r2SCAN run on LaAs3O9 (Cmcm) finished: formation energy per atom = -1.77 eV atom⁻¹
HSE06 run on Mn3TiP6Te2O24 (R3) finished: calculated min. direct gap = 2.89 eV, calculated band-gap energy (incl. SOC) = 2.68 eV